First-principles data

Calculations on rhombohedral In2Al2PAs3 (R3m) (+3.38% shear strain between [1-100] and [11-20]) with HSE06 yield a lowest q = 0 optical phonon frequency ν_opt (minus sign if imaginary) of 45.80 cm-1.

With PBEsol, we obtain for tetragonal HfZr2GeO8 (P-42m) a lowest q = 0 optical phonon frequency ν_opt (minus sign if imaginary) of 125.0 cm-1, a mean high-frequency relative permittivity of 5.206, a direction-averaged n(0) of 2.282 and an optical birefringence (extraordinary minus ordinary) of -0.010.

With r2SCAN+rVV10, we obtain for orthorhombic PdSe2F (C2221) (+3% uniaxial strain along [100]) a N(E) within ~0.2 eV of E_F of 0.483 states/eV per atom, an energy relative to the unstrained structure of 1.991 meV per atom and an axial stress under uniaxial loading (tensile positive) of 1.165 GPa.

With PBEsol, we obtain for BiSbGeO5 (Cm) (+2.4% uniaxial strain along [001]) a low-frequency dielectric constant of 37.9.

With r2SCAN+rVV10, we obtain for hexagonal ordered W0.75Mo0.25Te2 (P-6m2) (remark: without LO-TO splitting) an ω_max(Γ) of 293 cm-1.

Calculations on MoTaN (P4/nmm) with r2SCAN yield a ρ_0 × λ (∥ c) of 23.72 10⁻¹⁶ Ω m².

Calculations on trigonal barium magnesium phosphide BaMg5P4 (P-3m1) (+2.25% uniaxial strain along [1-100]) with DD-r2SCANH yield a calculated lowest direct bandgap of 2.467 eV.

With r2SCAN, we obtain for triclinic HgZn4TeS4 (P1) a volume per atom of 22.3 Å³/atom.